Formula	Symmetry	System	Theory	Remark	Result
Cs4KCuO2Te	#123	-	hybrid DFT (HSE06)	-	calculated band gap 2.02 eV
PdCuIn4	#97	neutral Cu-site vacancy (VCu), supercell size: 24 atoms, reference: pure elements	DFT (r2SCAN)	-	defect formation energy 0.46 eV
GaAl5P3Sb3	#25	-	DFT (r2SCAN)	-	calculated band gap 0.41 eV
RbAuS2	#63	(1 0 0) surface plane, 14.2 Å slab	DFT (r2SCAN)	-	electron affinity 3.81 eV
ScAlGe	#12	(1 0 0) surface plane, 12.3 Å slab	DFT (LDA)	doubtful: it includes the strain energy of another functional's geometry	surface energy 1.22 J/m2
Ba2PtCu	#160	(11-20) surface plane, 6.7 Å slab	r2SCAN+SOC	-	density of states within about 0.2 eV of the Fermi level 0.659 states/eV per atom
Ba6S5Te	#12	Sb dopant on a Te site (SbTe), 1 of 4 replaced	DFT (PBEsol)	-	net spin moment of the cell 1 μB; largest spin moment on one atom 0.537 μB
NaBaHgBi	#216	neutral Ba interstitial (Ba_i), supercell size: 32 atoms, reference: pure elements	DFT (PBEsol)	-	defect formation energy 1.10 eV
alpha-silver metavanadate	-	(0 0 1) surface plane, 7.9 Å slab	hybrid DFT (HSE06)	-	ionization energy 7.64 eV
Y2ZrO5	#15	neutral Y-site vacancy (VY), supercell size: 32 atoms, reference: pure elements	AM05	doubtful: it includes the strain energy of another functional's geometry	defect formation energy 13.17 eV
ordered Sr0.5Ca0.5BiO3	#146	-	DFT (PBEsol)	-	hole mass (harmonic mean over directions) 1.163 m_e; shear modulus (Hill average) 49.67 GPa; Young's modulus (Hill average) 128.3 GPa; highest zone-centre vibration of the computed cell 520.1 cm⁻¹; Poisson's ratio (Hill average) 0.291; longitudinal speed of sound in a polycrystal 4.925 km/s
aluminum phosphide (AlP)	#136	(0 0 1) surface plane, 11.7 Å slab	DFT (PBEsol)	-	electron affinity 3.86 eV
ordered In0.25Ga0.25Al0.5Sb	#111	Sn dopant on an In site (SnIn), 1 of 6 replaced	rev-vdW-DF2	doubtful: the cell isn't fully relaxed	substitution energy 0.21 eV
HfNi2Si2	#139	K dopant on a Hf site (KHf), 1 of 5 replaced	MACE-MPA-0 (machine-learned potential)	-	substitution energy 3.88 eV
SrTeV2O8	#12	-	DFT (PBEsol)	-	calculated band gap 1.64 eV
2H-barium nickelate	#194	-	hybrid DFT (HSE06)	-	energy of formation -1.75 eV/atom
ZrS	I41md	-	optB88-vdW	-	onset of strong absorption (10 per μm) 0.717 eV; reflectance at 589 nm 47.73 %; refractive index at 589 nm 3.331; extinction coefficient at 589 nm 2.595; refractive index at 193 nm 2.600; extinction coefficient at 193 nm 2.237
LiLa2FeO6	#148	vanadium dopant on a Fe site, 1 of 4 replaced	DFT (r2SCAN)	not the ground state; doubtful	substitution energy -4.15 eV
HfSnS3Se	P-1	Cl substituting for Se, 1 in 4	vdW-DF2	-	calculated widest gap near the Fermi level 0.864 eV; calculated gap between filled and empty levels 0.000 eV
wurtzite-stannite copper cadmium tin sulfide	-	Bi dopant on a Cd site (BiCd), 1 of 4 replaced	DFT (r2SCAN)	-	substitution energy 2.33 eV
Zr2Ni2GeSb	I-42d	-	hybrid DFT (HSE06)	doubtful: it includes the strain energy of another functional's geometry	energy of formation -0.83 eV/atom
AgS2	Pa-3	(001) surface, 6.1 Å film	HISS+SOC	-	calculated band gap 0.00 eV
CrNiP	#189	neutral P-site vacancy (VP) (3-fold site), supercell size: 27 atoms, reference: pure elements	hybrid DFT (HSE06)	doubtful: it includes the strain energy of another functional's geometry	defect formation energy 3.30 eV
La2BiTe	R-3m	-	DFT (r2SCAN)	-	density of states within about 0.2 eV of the Fermi level 0.481 states/eV per atom; mean Fermi velocity 5.581 10⁵ m/s
V2MoMn	Fm-3m	-	HISS	-	density of states within about 0.4 eV of the Fermi level 0.528 states/eV per atom
HfTaC2	#166	neutral H interstitial (H_i), supercell size: 28 atoms, reference: pure elements	DFT (LDA)	doubtful: it includes the strain energy of another functional's geometry	defect formation energy 1.20 eV
Zr7TiN8	P4/mmm	neutral B interstitial, 32-atom cell	DFT (r2SCAN)	-	largest shift of a host atom 1.444 Å
Hf3RuCu2	#123	(1 0 1) surface plane, 9.1 Å slab	DFT (r2SCAN)	-	density of states within about 0.2 eV of the Fermi level 0.877 states/eV per atom
TiCu2Al	#225	Sb dopant on an Al site (SbAl), 1 of 8 replaced	DFT (LDA)	doubtful: it includes the strain energy of another functional's geometry	substitution energy 1.56 eV
magnesium cyanamide (MgCN2)	#166	Ge dopant on a Mg site (GeMg), 1 of 13 replaced	DFT (r2SCAN)	-	lattice constant a 3.285 Å; lattice constant c 14.17 Å; mean distance from the doped site to its 6 nearest neighbours 2.346 Å; change in volume per atom 1.610 %
Ti3Mo4RuN8	#8	neutral O interstitial (O_i), supercell size: 32 atoms, reference: pure elements	DFT (r2SCAN)	-	defect formation energy 1.97 eV
Ta4Cr	-	(100)-cut slab, ~7 Å thick ({210} of the parent cubic lattice), outermost Ta replaced by V	hybrid DFT (HSE06)	doubtful	work function 3.74 eV